Calculated properties

When a hydroxyl's O at interstitial H (charge +1) in am-Ga2O3 is calculated with r2SCAN with half a core hole (remark: such values missed their lab check; a learned potential made the glass; some sites include a lasting rearrangement of the glass), the centroid of the O K-edge absorption (over 528 to 548 eV, with 1 eV broadening, calibrated to ZnO's measured peak, highest of 16 sites) is 540.85 eV, the scatter (1σ) of the centroid of the O K-edge absorption (over 16 sites) is 0.20 eV, the shift of the onset of the O K-edge absorption (relative to the same atom without the defect, mean over 16 sites) is 1.83 eV, the shift of the onset of the O K-edge absorption (relative to the same atom without the defect, lowest of 16 sites) is 0.85 eV, the shift of the onset of the O K-edge absorption (relative to the same atom without the defect, highest of 16 sites) is 3.05 eV and the scatter (1σ) of the shift of the onset of the O K-edge absorption (over 16 sites) is 0.49 eV.